We ran r²SCAN+U on Ni3Mn2SbP6O24 (P1, no. 1) and found that its shortest P–O distance is 1.48 Å, its shortest Ni–O distance is 1.91 Å, its shortest Sb–O distance is 1.91 Å and its shortest Mn–O distance is 1.97 Å.

When PbLi2GeSe4 (Cm, no. 8) is calculated with r²SCAN, the shortest Ge–Se distance is 2.35 Å, the shortest Li–Se distance is 2.58 Å and the shortest Pb–Se distance is 2.98 Å.

When UCe2N4 (Pbam, no. 55) is calculated with r²SCAN, the shortest U–N distance is 2.10 Å and the shortest Ce–N distance is 2.38 Å.

When Ca2GdSbO6 (Pc) is calculated with r²SCAN, the shortest Sb–O distance is 1.98 Å, the shortest Ca–O distance is 2.25 Å and the shortest Gd–O distance is 2.28 Å.

When Ir4MgSi6 (I-42m, no. 121) is calculated with r²SCAN, the shortest Ir–Si distance is 2.32 Å and the shortest Mg–Ir distance is 2.84 Å.

We ran r²SCAN on ScTm2Tl3S6 (C2/m, no. 12) and found that its shortest Sc–S distance is 2.62 Å, its shortest Tm–S distance is 2.70 Å and its shortest Tl–S distance is 3.20 Å.

We ran r²SCAN on CoNi4Rh4 (I4/mmm) and found that its shortest Co–Rh distance is 2.51 Å and its nearest-neighbour spacing d(Ni–Ni) is 2.52 Å.

When NiBi3Ba4O12 (Im-3m, no. 229) is calculated with r²SCAN+U, the shortest Bi–O distance is 2.11 Å, the shortest Ni–O distance is 2.14 Å and the shortest Ba–O distance is 3.00 Å.

We ran r²SCAN on Ti8CuC4 (C2/m) and found that its shortest Ti–C distance is 2.09 Å and its shortest Ti–Cu distance is 2.95 Å.

We ran r²SCAN on UTh2Ca3N6 (C2/m, no. 12) and found that its shortest U–N distance is 2.32 Å, its shortest Th–N distance is 2.48 Å and its shortest Ca–N distance is 2.56 Å.

We ran r²SCAN+rVV10 on C5H10 (P2_1/c, no. 14) and found that its shortest C–H distance is 1.09 Å.

We ran r²SCAN+rVV10 on Hg2Rb2Te2Se (C2/m, no. 12) and found that its shortest Hg–Se distance is 2.62 Å, its shortest Hg–Te distance is 2.83 Å and its shortest Rb–Se distance is 3.33 Å.

We ran r²SCAN+rVV10 on TiMnTe4 (C2/m, no. 12) and found that its shortest Mn–Te distance is 2.72 Å and its shortest Ti–Te distance is 2.74 Å.

When SnInZn2Pd4 (P4/mmm, no. 123) is calculated with r²SCAN, the shortest Pd–Sn distance is 2.73 Å, the shortest Pd–Zn distance is 2.73 Å and the shortest Pd–In distance is 2.75 Å.

When PdClF2 (P1) is calculated with r²SCAN, the shortest Pd–F distance is 1.95 Å and the shortest Pd–Cl distance is 2.27 Å.

When CsBrF (I4/mmm, no. 139) is calculated with r²SCAN+rVV10, the nearest-neighbour spacing d(Br–Br) is 2.39 Å, the shortest Br–F distance is 2.47 Å and the shortest Cs–F distance is 2.91 Å.

When LiGaH3 (P21/c) is calculated with r²SCAN, the shortest Ga–H distance is 1.59 Å and the shortest Li–H distance is 1.89 Å.

When Zr4C2BiSb (P-6m2) is calculated with r²SCAN, the shortest Zr–C distance is 2.33 Å, the shortest Zr–Sb distance is 3.01 Å and the shortest Zr–Bi distance is 3.14 Å.

When AgSr2 (I4/mcm, no. 140) is calculated with r²SCAN, the shortest Sr–Ag distance is 3.43 Å.

We ran r²SCAN on La3Ir2Ga9 (Immm) and found that its shortest Ir–Ga distance is 2.56 Å, its nearest-neighbour spacing d(Ga–Ga) is 2.63 Å, its shortest La–Ga distance is 3.16 Å and its shortest La–Ir distance is 3.16 Å.

When C6H4Br2O2S (Cc) is calculated with r²SCAN+rVV10, the shortest C–H distance is 1.09 Å, the shortest C–O distance is 1.35 Å, the nearest-neighbour spacing d(C–C) is 1.37 Å, the shortest C–S distance is 1.72 Å and the shortest C–Br distance is 1.87 Å.

When Cs2KCrH6 (Fm-3m) is calculated with r²SCAN, the shortest Cr–H distance is 1.76 Å, the shortest K–H distance is 2.70 Å and the shortest Cs–H distance is 3.19 Å.

When Zn4PdTi5 (Pmmm, no. 47) is calculated with r²SCAN, the shortest Ti–Zn distance is 2.78 Å and the shortest Ti–Pd distance is 2.79 Å.

When VCe2RaO5 (Immm, no. 71) is calculated with r²SCAN+U, the shortest V–O distance is 2.00 Å, the shortest Ce–O distance is 2.38 Å and the shortest Ra–O distance is 3.01 Å.